Simulation summary

* amorphous oxide with a metal composition of In:Ga:Zn = 10:1:1, O atom (bonded to 4 In; to 3 In without the defect; 3.22 Å from the defect) at interstitial H (charge -1; as a hydroxyl; nearest metals In at 2.4 Å, In at 2.5 Å, In at 2.7 Å, In at 2.9 Å and Ga at 3.2 Å): r²SCAN (remark: not checked against measurements; a learned potential made the glass; it may ionize in a larger cell; metals trap two of the electrons, and in HSE06 such forms are almost never as stable as charge +1; includes a lasting rearrangement of the glass; without the cell's charged background, about 0.2 eV higher per unit of positive charge; with the core hole its sign may differ) O 1s BE shift (initial state only) vs. mean O BE of the defect-free film -0.07 eV, defect-induced initial-state shift in the O 1s binding energy of the same atom 0.20 eV